compound & symmetry & functional & real relative permittivity (n² − k²) at 633 nm & absorptive part ε2 of the complex permittivity for 633 nm light \\
\hline
Ni2TeSe & Cm & r2SCAN meta-GGA & -8.6 & 11 \\